| crystal | space group | case | functional | remark | result |
|---|---|---|---|---|---|
| SnGe₂C | #160 | ε_biax = +2% in the (0001) plane | LDA | - | DOS within ~0.2 eV of E_F 0.068 states/eV per atom |
| Ta3MoSiP3 | Amm2 | - | r2SCAN-L | - | DOS within ~0.2 eV of E_F 0.244 states/eV per atom |
| Zr₄AsO₂S | #187 | - | GGA-PBEsol | - | DOS within ~0.2 eV of E_F 0.691 states/eV per atom; Hill shear modulus 59.48 GPa; Young's modulus (Voigt–Reuss–Hill average) 159.5 GPa; elastic stiffness coefficient c11 209.6 GPa; elastic stiffness coefficient c12 118.3 GPa; elastic stiffness coefficient c13 154.5 GPa |
| Y₄Sn₂N | #139 | - | optB86b-vdW | - | DOS within ~0.2 eV of E_F 0.811 states/eV per atom |
| CaScPt₂Zn | #119 | - | HSE06 | - | DOS within ~0.2 eV of E_F 0.402 states/eV per atom |
| YPd₂Al | #194 | sheared by +3.38% between the [112̄0] and [11̄00] axes | vdW-DF-cx | - | DOS within ~0.2 eV of E_F 0.548 states/eV per atom; elastic strain energy 2.496 meV per atom; τ 1.309 GPa |
| TaRh | P4/mmm | - | HSE06 | - | DOS within ~0.2 eV of E_F 0.563 states/eV per atom; average v_F 8.377 10⁵ m/s |
| Zr₂CS MAX phase | - | +3% (101̄0) biaxial strain, out-of-plane dimension fixed | revTPSS | - | DOS within ~0.2 eV of E_F 0.221 states/eV per atom |
| SnTa₂S₄Se₂ | #12 | - | LDA | - | DOS within ~0.2 eV of E_F 0.217 states/eV per atom |
| CaPdAgGa | #160 | - | LDA | - | DOS within ~0.2 eV of E_F 0.484 states/eV per atom; average v_F 7.148 10⁵ m/s |
| Zr₂N₂Te | #194 | ε_biax = +1% in the (0001) plane | r²SCAN | - | DOS within ~0.2 eV of E_F 0.080 states/eV per atom; elastic strain energy 2.906 meV per atom; mean in-plane normal stress in the tension-positive convention 2.717 GPa |
| AgCuIn | #107 | - | r2SCAN+SOC | - | DOS within ~0.2 eV of E_F 0.233 states/eV per atom; average v_F 12.59 10⁵ m/s |
| Sc2AgSi2 | P4/mbm | - | GGA-PBEsol | - | DOS within ~0.2 eV of E_F 0.500 states/eV per atom; Hill shear modulus 69.41 GPa; Young's modulus (Voigt–Reuss–Hill average) 171.8 GPa; elastic stiffness coefficient c11 179.5 GPa; elastic stiffness coefficient c12 66.64 GPa; elastic stiffness coefficient c13 80.29 GPa |
| MgHfAu₂ | #225 | - | HSE06 | - | DOS within ~0.2 eV of E_F 0.389 states/eV per atom; average v_F 8.302 10⁵ m/s |
| ζ-Ti₄N₃ | - | - | SOGGA | - | DOS within ~0.2 eV of E_F 0.578 states/eV per atom |
| Ti2SiC | P4/mmm | - | AM05 | - | DOS within ~0.2 eV of E_F 0.219 states/eV per atom; average v_F 3.315 10⁵ m/s |
| Ca₂PdAu | #38 | - | HSE06 | - | DOS within ~0.2 eV of E_F 0.374 states/eV per atom; average v_F 6.159 10⁵ m/s |
| NiAs-type TiS | - | ε_biax = -0.8% in the (101̄0) plane | r2SCAN+rVV10 | doubtful: the average over energy may be far from the value at the Fermi level itself, and can even change the other way | DOS within ~0.2 eV of E_F 0.603 states/eV per atom |
| LaNbSi₃ | #194 | - | GGA-PBEsol | - | DOS within ~0.2 eV of E_F 0.474 states/eV per atom; Hill shear modulus 83.46 GPa; Young's modulus (Voigt–Reuss–Hill average) 204.6 GPa; elastic stiffness coefficient c11 248.3 GPa; elastic stiffness coefficient c12 79.24 GPa; elastic stiffness coefficient c13 62.08 GPa |
| Ti₆PdAg | #200 | - | LDA | - | DOS within ~0.2 eV of E_F 1.216 states/eV per atom |
| Ti₆PdSn | #200 | - | WC | doubtful: the average over energy may be far from the value at the Fermi level itself, and can even change the other way | DOS within ~0.2 eV of E_F 1.178 states/eV per atom |
| LaIrGe | #129 | - | r2SCAN+rVV10 | - | DOS within ~0.2 eV of E_F 0.676 states/eV per atom |
| AlBNP | #25 | ε_biax = -2% in the (010) plane | r2SCAN-L | - | DOS within ~0.2 eV of E_F 0.152 states/eV per atom; average v_F 8.792 10⁵ m/s; mean in-plane normal stress in the tension-positive convention -4.887 GPa |
| Ge2Sb2O | Cmc21 | - | optB86b-vdW | doubtful: it relaxed to a cell whose proportions differ from the given one's by over 8% | DOS within ~0.2 eV of E_F 0.196 states/eV per atom |